Simulation summary

baddeleyite-type hafnium dioxide, scandium-on-hafnium substitution, μ<sub>tot</sub>(q = 0) = 1 μB, μ<sub>tot</sub>(q = -1) = 0 μB / DD-r2SCAN (remark: the same atoms are lower as another defect; from an extrapolated curve; such values missed their lab check) / relaxation energy (charge 0, from the geometry of charge -1): 1.11 eV / Huang Rhys factor (charge 0, from the geometry of charge -1): 32
alpha-quartz SiO2 (P3221), Cd on Si's site, net spin 1 μB at charge -1 and 0 μB at charge -2 / HISS (remark: such values missed their lab check) / relaxation energy (charge -1, from the geometry of charge -2): 1.29 eV / Huang Rhys factor (charge -1, from the geometry of charge -2): 58 / effective phonon energy (charge -1, along the -1/-2 configuration coordinate): 17 meV / relaxation energy (charge -2, from the geometry of charge -1): 1.81 eV / Huang Rhys factor (charge -2, from the geometry of charge -1): 68 / effective phonon energy (charge -2, along the -1/-2 configuration coordinate): 22 meV
β-trisilicon tetranitride, rhodium-on-silicon substitution, net magnetization 3 μB (q = -2), 2 μB (q = -3), metastable geometry for q = -3 / DD-r2SCAN (remark: one charge is never the lowest (negative U); such values missed their lab check) / relaxation energy (charge -2, from the geometry of charge -3): 0.79 eV / Huang Rhys factor (charge -2, from the geometry of charge -3): 25 / effective phonon energy (charge -2, along the -2/-3 configuration coordinate): 25 meV / relaxation energy (charge -3, from the geometry of charge -2): 0.70 eV / Huang Rhys factor (charge -3, from the geometry of charge -2): 23 / effective phonon energy (charge -3, along the -2/-3 configuration coordinate): 23 meV